r2SCAN, with a core hole run on BaCu₈P₄ (I4/m), element: P finished: average P 2p3/2 core-electron binding energy (CEBE) in the core-hole approach = 128.42 eV, span of 2p3/2 XPS binding energies over all phosphorus sites = 0.00 eV